{"formula": "alpha-cristobalite SiO2 (101) surface carrying 4.9 × 10¹⁴ single silanols/cm²", "case": "band of the bend of CH bonded to two C and Hf (mixed with the C-C stretch of CH bonded to two C and Hf; the 2nd highest in wavenumber of 4 such; 6 modes per cell) at the reacting site after the step O-H* + Hf(MeCp)2Me(OMe) → O-Hf(MeCp)2Me* + MeOH, slab model with a cell area of 1.6 nm²", "xc": "r²SCAN+rVV10", "remark": "such values missed their lab check in r2SCAN+rVV10; the product may have lower forms", "harmonic wavenumber of the band's lowest mode [cm-1]": 1053, "harmonic wavenumber of the band's highest mode [cm-1]": 1093}
{"formula": "H/Si(100)-(2×1) at 1 ML coverage (one H on each dimerized Si)", "case": "band of the bend of CH bonded to two C (the 5th highest in wavenumber of 7 such; 2 modes per cell) at the reacting site after the step Si-H* + CoCp2 → Si-C5H5* + CoH(C5H5), slab model with a cell area of 1.2 nm²", "xc": "r²SCAN+rVV10", "remark": "the product may have lower forms", "harmonic wavenumber of the band's lowest mode [cm-1]": 922, "harmonic wavenumber of the band's highest mode [cm-1]": 943}
{"formula": "β-Si3N4(0001) covered with NH2 (6.0 nm⁻²) and NH (6.0 nm⁻²)", "case": "band of the Si-N stretch of NH2 bonded to Si (mixed with the motion of the slab's own bonds; 4 modes per cell) at the reacting site before the step N-H* + HfCl4 → N-HfCl3* + HCl, slab model with a cell area of 1.5 nm²", "xc": "r²SCAN+rVV10", "remark": "such values missed their lab check in r2SCAN+rVV10", "harmonic wavenumber of the band's lowest mode [cm-1]": 825, "harmonic wavenumber of the band's highest mode [cm-1]": 844, "harmonic wavenumber (as seen by a field normal to the surface) [cm-1]": 843, "harmonic wavenumber (as seen by a field parallel to the surface) [cm-1]": 834}